DFT results

- thermal ALD of Rh on Rh(111) from [RhCl(CO)2]2, then CH3OH, doses: 10 Pa for 2 s then 100 Pa for 10 s, with 5 s purges: a mean-field microkinetic model on r2SCAN+rVV10//rev-vdW-DF2 (worse than guessing on published processes) (remark: this model missed its lab check; the model has no sink for the precursor's carbon, so any that stays limits growth; the slab's lower magnetic state isn't used; no growth of Rh; that may be false, as this functional puts deposition too far uphill) net areal density of Rh atoms added per cycle at 200 °C 0.00 atoms/nm²